## CaPd2Al4 (P42/mnm)
r2SCAN results
Im ε_inter at ħω = 3 eV: 11
Im ε_inter at ħω = 5 eV: 5.3

## GaInCa2 (P4/mmm)
r2SCAN results
Im ε_inter at ħω = 0.5 eV: 6.5
Im ε_inter at ħω = 0.75 eV: 7.4
Im ε_inter at ħω = 1 eV: 12
Im ε_inter at ħω = 1.25 eV: 18
Im ε_inter at ħω = 1.5 eV: 20
Im ε_inter at ħω = 2 eV: 9.4

## Au4Pt (Cmmm)
r2SCAN results
Im ε_inter at ħω = 0.5 eV: 57
Im ε_inter at ħω = 0.75 eV: 32
Im ε_inter at ħω = 1 eV: 21
Im ε_inter at ħω = 1.25 eV: 16
Im ε_inter at ħω = 1.5 eV: 14
Im ε_inter at ħω = 2 eV: 13

## BaY4Ag5 (P4/mmm)
r2SCAN results
Im ε_inter at ħω = 3 eV: 6.7
Im ε_inter at ħω = 5 eV: 4.5

## ZnLa2As4 (I-4m2)
r2SCAN results
Im ε_inter at ħω = 3 eV: 13
Im ε_inter at ħω = 5 eV: 8.9

## GaNi5Mg2B2 (P4/mbm)
r2SCAN results
Im ε_inter at ħω = 0.5 eV: 61
Im ε_inter at ħω = 0.75 eV: 43
Im ε_inter at ħω = 1 eV: 44
Im ε_inter at ħω = 1.25 eV: 29
Im ε_inter at ħω = 1.5 eV: 19
Im ε_inter at ħω = 2 eV: 15

## Zn5AuAg6 (Immm)
r2SCAN results
Im ε_inter at ħω = 0.5 eV: 89
Im ε_inter at ħω = 0.75 eV: 26
Im ε_inter at ħω = 1 eV: 11
Im ε_inter at ħω = 1.25 eV: 5.9
Im ε_inter at ħω = 1.5 eV: 4.1
Im ε_inter at ħω = 2 eV: 5.9

## Zn2CoMo (P4mm)
r2SCAN results
Im ε_inter at ħω = 3 eV: 30
Im ε_inter at ħω = 5 eV: 8.9

## Al4Y3Ge2 (C2/m)
r2SCAN results
Im ε_inter at ħω = 0.5 eV: 22
Im ε_inter at ħω = 0.75 eV: 18
Im ε_inter at ħω = 1 eV: 22
Im ε_inter at ħω = 1.25 eV: 28
Im ε_inter at ħω = 1.5 eV: 29
Im ε_inter at ħω = 2 eV: 24

## NiZr3Si3 (C2/m)
r2SCAN results
Im ε_inter at ħω = 3 eV: 15
Im ε_inter at ħω = 5 eV: 11

## CuNi3Ca2 (R-3m)
r2SCAN results
Im ε_inter at ħω = 3 eV: 9.8
Im ε_inter at ħω = 5 eV: 5.4

## HfSrAs2 (R-3m)
r2SCAN results
Im ε_inter at ħω = 0.5 eV: 1.3
Im ε_inter at ħω = 0.75 eV: 0.29
Im ε_inter at ħω = 1 eV: 3.1
Im ε_inter at ħω = 1.25 eV: 17
Im ε_inter at ħω = 1.5 eV: 20
Im ε_inter at ħω = 2 eV: 15

## ZnAuSrBa (F-43m)
r2SCAN results
Im ε_inter at ħω = 0.5 eV: 76
Im ε_inter at ħω = 0.75 eV: 25
Im ε_inter at ħω = 1 eV: 16
Im ε_inter at ħω = 1.25 eV: 11
Im ε_inter at ħω = 1.5 eV: 9.1
Im ε_inter at ħω = 2 eV: 8.5

## Co2ScAs2 (P4/nmm)
r2SCAN results
Im ε_inter at ħω = 3 eV: 14
Im ε_inter at ħω = 5 eV: 10

## Ga4Ir3La (P4/mmm)
r2SCAN results
Im ε_inter at ħω = 3 eV: 14
Im ε_inter at ħω = 5 eV: 7.1

## Ga4AuRh3La2 (P-4m2)
r2SCAN results
Im ε_inter at ħω = 0.5 eV: 73
Im ε_inter at ħω = 0.75 eV: 51
Im ε_inter at ħω = 1 eV: 33
Im ε_inter at ħω = 1.25 eV: 22
Im ε_inter at ħω = 1.5 eV: 16
Im ε_inter at ħω = 2 eV: 17

## V3Ta2B2 (C2/m)
r2SCAN results
Im ε_inter at ħω = 0.5 eV: 57
Im ε_inter at ħω = 0.75 eV: 31
Im ε_inter at ħω = 1 eV: 29
Im ε_inter at ħω = 1.25 eV: 30
Im ε_inter at ħω = 1.5 eV: 26
Im ε_inter at ħω = 2 eV: 23

## IrMn5 (Cmmm)
r2SCAN results
Im ε_inter at ħω = 3 eV: 20
Im ε_inter at ħω = 5 eV: 8.2

## ZrCuNaTeSe2 (Cmcm)
r2SCAN results
Im ε_inter at ħω = 0.5 eV: 1.3
Im ε_inter at ħω = 0.75 eV: 1.1
Im ε_inter at ħω = 1 eV: 2.1
Im ε_inter at ħω = 1.25 eV: 2.7
Im ε_inter at ħω = 1.5 eV: 4.7
Im ε_inter at ħω = 2 eV: 9.2

## Pt3NiLa2Si4 (P-4m2)
r2SCAN results
Im ε_inter at ħω = 3 eV: 11
Im ε_inter at ħω = 5 eV: 8.9

## Cu2BaSb2 (I4/mmm)
r2SCAN results
Im ε_inter at ħω = 0.5 eV: 23
Im ε_inter at ħω = 0.75 eV: 17
Im ε_inter at ħω = 1 eV: 30
Im ε_inter at ħω = 1.25 eV: 23
Im ε_inter at ħω = 1.5 eV: 18
Im ε_inter at ħω = 2 eV: 15

## AuAgCuMg (P4/nmm)
r2SCAN results
Im ε_inter at ħω = 3 eV: 6.7
Im ε_inter at ħω = 5 eV: 4.1

## In3Pt2RhY3 (P-62m)
r2SCAN results
Im ε_inter at ħω = 3 eV: 11
Im ε_inter at ħω = 5 eV: 8.6

## Al4Ga3PtSr2 (P-4m2)
r2SCAN results
Im ε_inter at ħω = 3 eV: 19
Im ε_inter at ħω = 5 eV: 5.8

## Au2InSn (Pm)
r2SCAN results
Im ε_inter at ħω = 3 eV: 7.5
Im ε_inter at ħω = 5 eV: 3.8

## Ga4CoCa2Ge2 (I4/mmm)
r2SCAN results
Im ε_inter at ħω = 0.5 eV: 22
Im ε_inter at ħω = 0.75 eV: 27
Im ε_inter at ħω = 1 eV: 25
Im ε_inter at ħω = 1.25 eV: 28
Im ε_inter at ħω = 1.5 eV: 26
Im ε_inter at ħω = 2 eV: 21

## ZnAuTi (P-6m2)
r2SCAN results
Im ε_inter at ħω = 3 eV: 8.3
Im ε_inter at ħω = 5 eV: 8.5

## InPd5Se (P4/mmm)
r2SCAN results
Im ε_inter at ħω = 0.5 eV: 38
Im ε_inter at ħω = 0.75 eV: 34
Im ε_inter at ħω = 1 eV: 43
Im ε_inter at ħω = 1.25 eV: 43
Im ε_inter at ħω = 1.5 eV: 39
Im ε_inter at ħω = 2 eV: 20

## Al2La3Ge4 (C2/m)
r2SCAN results
Im ε_inter at ħω = 0.5 eV: 66
Im ε_inter at ħω = 0.75 eV: 39
Im ε_inter at ħω = 1 eV: 28
Im ε_inter at ħω = 1.25 eV: 24
Im ε_inter at ħω = 1.5 eV: 24
Im ε_inter at ħω = 2 eV: 21

## Zn2Ni3P (R-3m)
r2SCAN results
Im ε_inter at ħω = 0.5 eV: 31
Im ε_inter at ħω = 0.75 eV: 30
Im ε_inter at ħω = 1 eV: 31
Im ε_inter at ħω = 1.25 eV: 34
Im ε_inter at ħω = 1.5 eV: 30
Im ε_inter at ħω = 2 eV: 18

## Ga3PdRh4 (P4/mmm)
r2SCAN results
Im ε_inter at ħω = 0.5 eV: 64
Im ε_inter at ħω = 0.75 eV: 35
Im ε_inter at ħω = 1 eV: 31
Im ε_inter at ħω = 1.25 eV: 32
Im ε_inter at ħω = 1.5 eV: 30
Im ε_inter at ħω = 2 eV: 22

## Ga6Zn6Mg (P6/mmm)
r2SCAN results
Im ε_inter at ħω = 3 eV: 8.7
Im ε_inter at ħω = 5 eV: 1.6